{"compound": "bulk solid AlF3", "space_group": "R-3c", "system": "etch reaction AlF3(s) + 2 Hhfac(g) → AlF(hfac)2(g) + 2 HF(g)", "method": "r2SCAN+rVV10", "ΔE_overall per atom removed [eV]": 2.36}